{"formula": "an O vacancy with added 2 H near the interface of amorphous Al2O3 on amorphous InGa3Zn2O8", "case": "1.2 Å into the amorphous Al2O3 from interface 1", "xc": "DFT-HSE06", "remark": "one site in one model; a nearby site is lower; a lower state of another sort isn't counted; includes a wider rearrangement of the stack; a lower structure may be missing; the passivant doesn't stay bonded at the defect; its depth differs with its charge; not checked against measurements", "binding energy (positive if bound) relative to 2 separate atoms of interstitial H 4.1 Å into the amorphous Al2O3, Fermi level at the VBM of amorphous InGa3Zn2O8 [eV]": -0.18, "interstitial-H binding energy (positive if bound) relative to 2 separate H_i 4.1 Å into amorphous Al2O3, Fermi energy at the a-InGa3Zn2O8 gap center [eV]": -0.18}